Simulation summary

compound; symmetry; method; result
Cs3AcTh2Te6; #12; r2SCAN+rVV10; "dNN(Th–Te) 3.18 Å; dNN(Ac–Te) 3.32 Å; dNN(Cs–Te) 3.70 Å"
Rh2ZnSn; #225; DFT-r2SCAN; "dNN(Rh–Sn) 2.69 Å; dNN(Rh–Zn) 2.69 Å"
Ca4RhAu2; #166; DFT-r2SCAN; "dNN(Ca–Rh) 3.00 Å; dNN(Ca–Au) 3.01 Å"
MgHf3Co4; #166; DFT-r2SCAN; "dNN(Hf–Co) 2.64 Å; dNN(Mg–Co) 2.72 Å"
CuReCl6; C2/m; r2SCAN+rVV10; "dNN(Cu–Cl) 2.34 Å; dNN(Re–Cl) 2.34 Å"
C24H26Cl2N4O12; #13; r2SCAN+rVV10; "dNN(H–O) 0.97 Å; dNN(H–N) 1.04 Å; dNN(C–H) 1.08 Å; dNN(C–O) 1.24 Å; NN C–C separation 1.38 Å; dNN(H–Cl) 2.09 Å"
AuAsSe; #1; DFT-r2SCAN; "dNN(As–Se) 2.45 Å; dNN(Au–As) 2.46 Å"
YNiAl2; #63; DFT-r2SCAN; "dNN(Ni–Al) 2.44 Å; dNN(Y–Ni) 2.83 Å"
Y7C2Sb3; #65; DFT-r2SCAN; "dNN(Y–C) 2.39 Å; dNN(Y–Sb) 3.24 Å"
Mg30ZnMnO32; #123; r2SCAN+U; "dNN(Mg–O) 2.05 Å; dNN(Zn–O) 2.12 Å; dNN(Mn–O) 2.16 Å"
Y2AuSn; #11; DFT-r2SCAN; "dNN(Au–Sn) 2.96 Å; dNN(Y–Au) 3.02 Å"
Rb3NaAg2Bi2; #6; r2SCAN+rVV10; "dNN(Ag–Bi) 2.77 Å; dNN(Na–Bi) 3.52 Å; dNN(Rb–Bi) 3.57 Å; dNN(Rb–Na) 3.67 Å; NN Rb–Rb separation 3.78 Å"
Pd5PtCu6; C2/m; DFT-r2SCAN; "dNN(Pd–Cu) 2.62 Å; dNN(Pt–Cu) 2.62 Å"
Zr2Au3Al5; #36; DFT-r2SCAN; "dNN(Au–Al) 2.51 Å; dNN(Zr–Au) 2.80 Å; dNN(Zr–Al) 2.95 Å"
MnPtPuO6; #15; r2SCAN+U; "dNN(Mn–O) 1.95 Å; dNN(Pt–O) 2.00 Å; dNN(Pu–O) 2.10 Å"
CaAg7Al5; Imm2; DFT-r2SCAN; "dNN(Ag–Al) 2.66 Å; NN Al–Al separation 2.68 Å; dNN(Ca–Ag) 3.08 Å"